First-principles data

compound & case & theory & remark & result \\
\hline
P on Si's site near the interface of SiO2 on Si(001) (model 3) & 0.3 Å on the silicon side of interface no. 1 & r2SCAN & one site in one model; one charge is only metastable; the same calculation in HSE06 missed its lab check & (0/-1) charge transition level above the Si VBM 0.97 eV \\
interstitial H near the interface of HfO2/SiO2 on Si(110) & 0.1 Å into the Si from interface 1, the upper (110) face of Si against SiO2, bonded to 1 O at charge +1, bonded to 1 Si at charge -1 & r2SCAN & one site in one model; its depth differs with its charge; the same calculation in HSE06 missed its lab check & (+1/-1) charge transition level above the Si VBM 0.69 eV \\
Si-site P complexed with H in the vicinity of the Si(001)–Si$_4$O$_5$N$_2$ interface & 3.5 Å on the silicon side of interface no. 1 & r2SCAN & one site in one model; its depth differs with its charge; the same calculation in HSE06 missed its lab check & (+2/0) charge transition level above the Si VBM 0.08 eV \\